First-principles data

- interstitial O near the interface of SiO2 on the polar faces of 4H-SiC (model 3), 5.6 Å into the 4H-SiC from interface 1, the Si face, (0001), of 4H-SiC against SiO2, bonded to 1 C + 2 Si at charge +2, bonded to 4 Si at charge -2: HSE06 (remark: one site in one model; a metastable level; a charge may be bound only by the small cell; its depth differs with its charge; this method missed its lab check) E$_t$ − E$_v$ (-1/-2), 4H-SiC 1.76 eV, E$_C$ − ε(-1/-2) of 4H-SiC 1.37 eV, thermodynamic transition level ε(-1/-2) relative to the valence band maximum of amorphous SiO$_2$ 4.21 eV, E$_{CBM}$(a-SiO$_2$) − ε(-1/-2) 3.26 eV